Calculated properties

We ran HISS on N on O's site in amorphous In2O3 (at an O site originally bonded to In at 2.07 Å, In at 2.08 Å, In at 2.14 Å) (remark: a learned potential made the glass; not checked against measurements, and a related check on crystals missed; a single hole may be bound too weakly; one site in one model) and found that its effective correlation energy U is 0.87 eV. We ran TASK on interstitial H near the interface of pseudomorphic Si0.75Ge0.25 on Si(001) (1.3 Å into the Si from interface 1, bonded to 2 Si at charge +1, bonded to 1 Si at charge -1) (remark: one site in one model; the same calculation in HSE06 missed its lab check) and found that its defect effective U parameter centered on charge state 0 is -0.16 eV. When an interstitial O2 molecule in amorphous Ga2O3 (at a site beside a void where it rests at charge 0 as a triplet O2 molecule, with O bonded to no metal, and O bonded to no metal) is calculated with HISS (remark: a learned potential made the glass; not checked against measurements, and a related check on crystals missed; one site in one model), the effective correlation energy U is -0.04 eV. We ran TASK on oxygen vacancy near the a-SiO<sub>2</sub>/a-InGaZnO<sub>4</sub> interface (model 2) (at a depth of 4.4 Å in amorphous SiO<sub>2</sub> from interface 2, 2-fold coordinated by Si) (remark: one site in one model; the same calculation in HSE06 missed its lab check) and found that its defect effective U parameter centered on charge state +1 is -2.00 eV. We ran HSE06 on a single Si vacancy in the near-interface region of Si<sub>4</sub>O<sub>5</sub>N<sub>2</sub> on (001)-oriented Si (d = 5.0 Å into Si from interface 2, 4 bonded Si neighbours) (remark: one site in one model; a nearby site is lower; a lower state of another sort isn't counted; this method missed its lab check) and found that its defect effective U parameter centered on charge state +1 is -0.07 eV. We ran HSE06 on the nitrogen-on-oxygen substitutional defect in amorphous indium-gallium-zinc oxide (In:Ga:Zn molar ratio of 4:1:1) (O site, original bond lengths 1.82 Å (Ga), 2.11 Å (In), 2.17 Å (In)) (remark: a learned potential made the glass; not checked against measurements, and a related check on crystals missed; a single hole may be bound too weakly; one site in one model) and found that its effective correlation energy U is 0.47 eV. We ran DD-PBE0 on N on O's site in amorphous In-Ga oxide (In:Ga = 1:1) (at an O site originally bonded to Ga at 1.82 Å, In at 2.03 Å, Ga at 2.11 Å) (remark: a learned potential made the glass; not checked against measurements, and a related check on crystals missed; a single hole may be bound too weakly; one site in one model; includes a lasting rearrangement of the glass) and found that its effective correlation energy U is -0.42 eV. We ran HISS on a missing germanium atom near the interface of pseudomorphic Si<sub>0.5</sub>Ge<sub>0.5</sub> on Si(001) (d<sub>int</sub> = 4.9 Å in Si<sub>0.5</sub>Ge<sub>0.5</sub> (interface #1), 1NN shell: 2 Ge, 2 Si) (remark: one site in one model; the same calculation in HSE06 missed its lab check) and found that its defect effective U parameter centered on charge state -1 is 0.28 eV. We ran HISS on O interstitial in amorphous Ga-Zn-O (Ga:Zn = 1:2) (peroxo site, q = 0 geometry: d(O–Ga) = 1.90 Å, d(O–Zn) = 2.08 Å, d(O′–Zn) = 1.92 and 1.98 Å) (remark: a learned potential made the glass; not checked against measurements, and a related check on crystals missed; a single hole may be bound too weakly; one site in one model; a lower form of another sort isn't counted) and found that its effective correlation energy U is -1.28 eV. When an O vacancy near the interface of amorphous HfO2 on amorphous InGaZnO4 (4.0 Å into the amorphous InGaZnO4 from interface 1, at a site bonded to 3 Ga) is calculated with TASK (remark: one site in one model; includes a wider rearrangement of the stack; not converged with the cell's size; a lower structure may be missing; the same calculation in HSE06 missed its lab check), the defect effective U parameter centered on charge state +1 is -1.34 eV. When interstitial O in a-InGaZnO<sub>4</sub> at a reduced density of 4.75 g/cm³ (at a site where it rests at charge 0 as a peroxide ion, with O bonded to Ga at 1.86 Å, and O bonded to Zn at 1.97 Å, In at 2.14 Å) is calculated with HSE06 (remark: a learned potential made the glass; not checked against measurements, and a related check on crystals missed; a single hole may be bound too weakly; one site in one model), the effective correlation energy U is -0.73 eV. When a Si dangling bond (backed by three Si, a centre of the Pb family) near the interface of SiO<sub>2</sub>:N on Si(110) (distance from interface 1 into the Si: 0.8 Å) is calculated with HSE06 (remark: one site in one model; this method failed its lab check), the defect effective U parameter centered on charge state 0 is 0.87 eV. We ran HISS on interstitial O in amorphous In-Ga-Zn oxide (In:Ga:Zn = 2:1:3) (at a site where it rests at charge 0 as a peroxide ion, with O bonded to Zn at 1.99 Å, Zn at 2.01 Å, Zn at 2.41 Å, and O bonded to Zn at 2.05 Å, Zn at 2.18 Å, In at 2.27 Å) (remark: a learned potential made the glass; not checked against measurements, and a related check on crystals missed; a single hole may be bound too weakly; one site in one model; includes a lasting rearrangement of the glass) and found that its effective correlation energy U is -0.80 eV. When an O vacancy near the SiO<sub>2</sub>/strained-Si<sub>0.75</sub>Ge<sub>0.25</sub>(001) interface, strain set by Si (0.2 Å into the Si<sub>0.75</sub>Ge<sub>0.25</sub> from interface 2, site bonded to 2 Si) is calculated with HSE06 (remark: one site in one model; a charge may be bound only by the small cell; this method missed its lab check), the defect effective U parameter centered on charge state +1 is 0.03 eV. When Ga vacancy near the interface of coherently strained Al<sub>0.5</sub>Ga<sub>0.5</sub>N on GaN(0001) (6.0 Å into Al<sub>0.5</sub>Ga<sub>0.5</sub>N from interface 2, N-face GaN (000-1) / Al<sub>0.5</sub>Ga<sub>0.5</sub>N, 4-fold N coordination) is calculated with r2SCAN (remark: one site in one model; the defect moves or rebonds away from this site; includes a wider rearrangement of the stack; not converged with the cell's size; the same calculation in HSE06 missed its lab check), the defect effective U parameter centered on charge state +3 is 0.88 eV. We ran TASK on interstitial O near the interface of amorphous HfO2 on amorphous In3GaZn2O8 (0.4 Å into the amorphous In3GaZn2O8 from interface 1, bonded to 1 Hf + 1 O + 2 Zn at charge 0, bonded to 2 In + 2 Zn at charge -2) (remark: one site in one model; not converged with the cell's size; the same calculation in HSE06 missed its lab check) and found that its defect effective U parameter centered on charge state -1 is -0.65 eV. When interstitial H near the monoclinic ZrO<sub>2</sub>(001)/amorphous SiO<sub>2</sub> interface (site in a-SiO<sub>2</sub> at 0.9 Å from interface no. 1, bound to 1 O in the +1 state and to 1 Si in the -1 state) is calculated with r2SCAN (remark: one site in one model; includes a wider rearrangement of the stack; the H stays a proton, with its electrons on the stack's own atoms; its depth differs with its charge; the same calculation in HSE06 missed its lab check), the defect effective U parameter centered on charge state 0 is -2.24 eV. We ran HSE06 on an O vacancy near the interface of SiO<sub>2</sub> on both polar faces of 4H-SiC (0.7 Å into the amorphous SiO2 from interface 2, the C face, (000-1), of 4H-SiC against SiO2, at a site bonded to 1 C + 1 Si) (remark: one site in one model; this method missed its lab check) and found that its defect effective U parameter centered on charge state 0 is 4.63 eV. When a Ga dangling bond (backed by two As and one O) near the interface of Al2O3 on Ga-terminated GaAs(001) (0.7 Å into the GaAs from interface 1, the upper cation-terminated (001) face of GaAs against Al2O3) is calculated with TASK (remark: one site in one model; the same calculation in HSE06 failed its lab check on Si and SiC), the defect effective U parameter centered on charge state 0 is 0.17 eV. When O interstitial in amorphous In-Zn-O (In:Zn = 1:1) (at a site where it rests at charge 0 as a peroxide ion, with O bonded to Zn at 1.97 Å, In at 2.33 Å, In at 2.40 Å, and O bonded to In at 2.17 Å, Zn at 2.35 Å, In at 2.38 Å) is calculated with HSE06 (relaxed in HSE06) (remark: a learned potential made the glass; not checked against measurements, and a related check on crystals missed; one site in one model), the effective correlation energy U is -0.67 eV. We ran HSE06 on the nitrogen-on-oxygen substitutional defect in amorphous indium-gallium-zinc oxide (In:Ga:Zn molar ratio of 3:2:1) (O site originally coordinated by two Ga at 1.85 and 1.88 Å and one In at 2.20 Å) (remark: a learned potential made the glass; not checked against measurements, and a related check on crystals missed; a single hole may be bound too weakly; one site in one model) and found that its effective correlation energy U is 0.43 eV. When O interstitial in 1:2:1 (In:Ga:Zn) amorphous In-Ga-Zn oxide (at a site where it rests at charge 0 as a peroxide ion, with O bonded to In at 2.14 Å, In at 2.20 Å, and O bonded to Zn at 2.01 Å, Zn at 2.21 Å, In at 2.25 Å) is calculated with DD-PBE0 (remark: a learned potential made the glass; not checked against measurements, and a related check on crystals missed; a single hole may be bound too weakly; one site in one model), the effective correlation energy U is -1.28 eV. When near-interface N vacancy in Si<sub>3</sub>N<sub>4</sub>/Si(111) (at a depth of 4.2 Å in amorphous Si<sub>3</sub>N<sub>4</sub> from interface 2, 3-fold coordinated by Si) is calculated with HSE06 (remark: one site in one model; includes a wider rearrangement of the stack; not converged with the cell's size; this method missed its lab check), the defect effective U parameter centered on charge state 0 is 0.92 eV. We ran HSE06 on the +2 charge state of a peroxide created by self-trapping of holes in a-In-Ga-O (In-to-Ga ratio of 3 to 1) (located within a few Å of an O atom contributing to the VBM, whose bonds to In were originally 2.03, 2.05 and 2.21 Å long) (remark: a learned potential made the glass; not checked against measurements, and a related check on crystals missed; a single hole may be bound too weakly; one site in one model; a lower form of another sort isn't counted) and found that its effective correlation energy U is -0.92 eV.